{"formula": "amorphous In-Zn oxide (In:Zn = 1:5)", "case": "Zn atom (bonded to 4 O; 3.86 Å from the defect) at interstitial H (charge -1; as a hydroxyl; nearest metals Zn at 2.5 Å, Zn at 2.6 Å, Zn at 2.6 Å, Zn at 2.7 Å and In at 2.7 Å)", "xc": "LAK on r2SCAN geometries", "remark": "such values missed their lab check; a learned potential made the glass; it may ionize in a larger cell; metals trap two of the electrons, and in HSE06 such forms are almost never as stable as charge +1; includes a lasting rearrangement of the glass", "⁶⁷Zn NMR quadrupolar coupling parameter C_Q [MHz]": -8.2}
{"formula": "rock salt ZnO with Se on 8.33% of the anion sites", "case": "Zn48O44Se4 periodic cell, no epitaxial constraint, relaxed lattice", "xc": "r2SCAN", "remark": "the same calculation in HSE06 missed its lab check", "computed VBM–CBM gap (counting any defect levels) [eV]": 1.2}